Calculated properties

| compound | case | method | remark | result |
|---|---|---|---|---|
| bilayer of GaSe-type GaInS2 (S-Ga-In-S from the bottom) on SnS2 sliding from AbC AccA to AbC BaaB stacking | sites labeled bottom to top, uppercase for anions and lowercase for cations, strained to the same lattice parameter | HSE06-D3(BJ) on r2SCAN+rVV10 geometries | not checked against measurements | change in the electrostatic potential step (top vacuum minus bottom vacuum) -27.3 mV; 2D ferroelectric polarization (half the magnitude of the out-of-plane dipole change per area on switching) 0.121 pC/m |
| antiparallel bilayer of GaSe-type AlSe on HfSe2 sliding from AbC AccA to AbC BaaB stacking | sites labeled bottom to top, uppercase for anions and lowercase for cations, strained to the same lattice parameter | HSE06-D3(BJ) on r2SCAN+rVV10 geometries | not checked against measurements | change in the electrostatic potential step (top vacuum minus bottom vacuum) -55.3 mV; 2D ferroelectric polarization (half the magnitude of the out-of-plane dipole change per area on switching) 0.245 pC/m |
| a parallel bilayer of boron phosphide sliding from Ab Bc to Ab Ca stacking | sites lettered from the bottom, anions in capitals | r2SCAN+rVV10 | not checked against measurements | change in the electrostatic potential step (top vacuum minus bottom vacuum) -271.3 mV; 2D ferroelectric polarization (half the magnitude of the out-of-plane dipole change per area on switching) 1.201 pC/m; E<sub>b</sub> 16.21 meV/Å^2; barrier height along the sliding path 8.21 meV per unit cell; area-normalized sliding barrier 0.926 meV/Å^2; maximum shear stress along the interlayer sliding path 250 MPa |
| antiparallel bilayer of H-WTe2 on SnS2 sliding from AbC AcA to AbC BaB stacking | sites labeled bottom to top, uppercase for anions and lowercase for cations, strained to the same lattice parameter | r2SCAN+rVV10 | not checked against measurements; rough, as the gap is nearly or fully closed | change in the electrostatic potential step (top vacuum minus bottom vacuum) -9.4 mV; 2D ferroelectric polarization (half the magnitude of the out-of-plane dipole change per area on switching) 0.042 pC/m; interlayer binding energy (in AbC AcA stacking) 19.30 meV/Å²; sliding barrier (out of AbC AcA stacking) 30.82 meV per unit cell; sliding barrier per area (out of AbC AcA stacking) 2.755 meV/Å²; sliding barrier out of AbC BaB stacking 5.53 meV per unit cell |
| MoSSe (S-Mo-Se upward) sliding atop MoSSe (Se-Mo-S upward) from AbA BcB to AbA CaC stacking | compressive normal stress of 4 GPa across the layers, letters run bottom to top, capital letters denote anions | HSE06-D3(BJ) on r2SCAN+rVV10 geometries | not checked against measurements | change in the electrostatic potential step (top vacuum minus bottom vacuum) 227.9 mV; 2D ferroelectric polarization (half the magnitude of the out-of-plane dipole change per area on switching) 1.009 pC/m |
| ZrSSe/PtSe<sub>2</sub> heterobilayer (ZrSSe on top, ordered S-Zr-Se from the bottom) under interlayer sliding from AbC AbC to AbC BcA stacking | sites labeled bottom to top, uppercase for anions and lowercase for cations, strained to the same lattice parameter | HSE06-D3(BJ) on r2SCAN+rVV10 geometries | not checked against measurements | change in the electrostatic potential step (top vacuum minus bottom vacuum) -103.0 mV; 2D ferroelectric polarization (half the magnitude of the out-of-plane dipole change per area on switching) 0.456 pC/m |
| a bilayer of α-In2Se3-type In2Te3 (fourfold side down) sliding from AbBcA BaAcB to AbBcA CbBaC stacking | sites lettered from the bottom, anions in capitals | r2SCAN+rVV10 | not checked against measurements; rough, as the gap is nearly or fully closed; a layer's own planes slip at some shifts, so it may keep its form only by symmetry | change in the electrostatic potential step (top vacuum minus bottom vacuum) -18.9 mV; 2D ferroelectric polarization (half the magnitude of the out-of-plane dipole change per area on switching) 0.084 pC/m; interlayer binding energy (in AbBcA CbBaC stacking) 15.69 meV/Å²; peak interlayer shear stress (out of AbBcA CbBaC stacking) 321 MPa |